DFT results

A pair made of Ga-site Ca and Ga-site Fe in beta-gallium oxide (C2/m) (charge -1, spin 5/2, on the Ga site with 6 O at a mean 2.00 Å and the Ga site with 6 O at a mean 2.00 Å, about C1 symmetry, nucleus: Ca with 6 O at 2.16 to 2.31 Å, part of the defect, 3.08 Å from the atom with the most spin) was studied in PBEsol on HSE06 geometries (remark: the isotropic part lacks core polarization), where its isotropic ⁴³Ca hyperfine coupling a equals -0.91 MHz and its axial ⁴³Ca hyperfine coupling b (A∥ = a + 2b) equals -0.21 MHz.